HSE gives BaLa$_2$Re$_4$O$_{12}$ (Amm2) a largest atomic moment of 1.20 μB and a magnetisation of 0.00 T.
r²SCAN+U predicts that Ti$_2$Ge$_2$O$_5$ (P$\bar{4}$m2) has an energy of formation of -2.47 eV/atom.
r²SCAN gives Sr$_2$Ge$_2$Si (I4$_1$22) an energy of formation of -0.55 eV/atom.
r²SCAN predicts that the (11$\bar{2}$0) surface plane of wurtzite LiCl has a surface energy of 0.26 J/m2.
r²SCAN predicts that LiGdHfO4 (P21/m) has an energy of formation of -3.41 eV/atom.
r²SCAN predicts that CaBi2SiO6 (Pna21) has a density of 6.69 g/cm³, an energy above competing phases of 18 meV/atom and a cohesive energy of 5.11 eV/atom.
r²SCAN gives the (310) surface plane of HfZn (Pm$\bar{3}$m) a work function of 3.96 eV.
r²SCAN+rVV10 gives Fe$_2$AlSb (P$\bar{3}$m1) a volume of 16.9 Å³/atom.
r²SCAN gives K8Ru4Nb3SbO24 (Pm-3m) a largest atomic moment of 1.42 μB, a magnetisation of 0.00 T and a lead of parallel spins over the best other order of -132 meV per magnetic atom.
r²SCAN predicts that BaCoRuO5 (P42/mmc) has a largest atomic moment of 1.51 μB, a magnetisation of 0.00 T and a lead of parallel spins over the best other order of -156.9 meV per magnetic atom.
r²SCAN predicts that TiAu$_6$ (C2/m) has a largest atomic moment of 0.59 μB, a magnetisation of 0.00 T, a size of the spin polarisation at Fermi level of 0.00 % and a lead of parallel spins over the best other order of -6 meV per magnetic atom.
HSE predicts that ordered Na$_{0.5}$Li$_{0.5}$O (Cmme) has a calculated least direct gap of 4.89 eV.